Al3Ba4Si (Pmm2, No. 25) was studied in r²SCAN, where its elastic constant (C44) equals 13.9 GPa, its elastic constant (C55) equals 11.8 GPa and its elastic constant (C66) equals 24.2 GPa.
Within r²SCAN, 8-MnP4 is found to have an elastic constant (C44) of 110 GPa, an elastic constant (C55) of 100 GPa, an elastic constant (C66) of 169 GPa, an elastic constant (C15) of 13.1 GPa, an elastic constant (C25) of 1.4 GPa and an elastic constant (C35) of 17.4 GPa.
AlLa2CaO (P4/mmm, No. 123) was studied in r²SCAN, where its elastic constant (C11) equals 133 GPa, its elastic constant (C12) equals 29.9 GPa, its elastic constant (C13) equals 40.7 GPa, its elastic constant (C33) equals 101 GPa, its elastic constant (C44) equals 47.1 GPa and its elastic constant (C66) equals 31.0 GPa.
Within r²SCAN, In2Sr3Ge4 (C2/m, No. 12) is found to have an elastic constant (C11) of 66.4 GPa, an elastic constant (C12) of 43.3 GPa, an elastic constant (C13) of 23.5 GPa, an elastic constant (C22) of 101 GPa, an elastic constant (C23) of 15.7 GPa and an elastic constant (C33) of 94.4 GPa.
Within r²SCAN, InPd2SrGe (P4/nmm, No. 129) is found to have an elastic constant (C11) of 116 GPa, an elastic constant (C12) of 53.1 GPa, an elastic constant (C13) of 80.0 GPa, an elastic constant (C33) of 116 GPa, an elastic constant (C44) of 33.0 GPa and an elastic constant (C66) of 22.6 GPa.
Within r²SCAN, syngenite (K2Ca(SO4)2·H2O) is found to have an elastic constant (C46) of 0.2 GPa.
Within r²SCAN, Sr2B5O9Cl (Pnn2, No. 34) is found to have an elastic constant (C44) of 67.5 GPa, an elastic constant (C55) of 58.2 GPa and an elastic constant (C66) of 23.0 GPa.
Within r²SCAN, In2Li2SiS6 (Cc, No. 9) is found to have an elastic constant (C46) of -1.3 GPa.